Computed values

Compound & Symmetry & Theory & Result \\
\hline
orthorhombic MnTaO5 & Pnma & r2SCAN+U & n(Mn 3d) per atom summed over filled states 4.7; centroid of the occupied Mn 3d PDOS (E_VBM = 0) -4.53 eV; n(Ta 5d) per atom summed over filled states 2.3; centroid of the occupied Ta 5d PDOS (E_VBM = 0) -4.36 eV; n(O 2p) per atom summed over filled states 4.8; centroid of the occupied O 2p PDOS (E_VBM = 0) -3.11 eV \\
orthorhombic CoNi & Pmmn & r²SCAN & n(Co 3d) per atom summed over filled states 7.7; centroid of the occupied Co 3d PDOS (E_F = 0) -2.99 eV; n(Ni 3d) per atom summed over filled states 8.8; centroid of the occupied Ni 3d PDOS (E_F = 0) -2.45 eV \\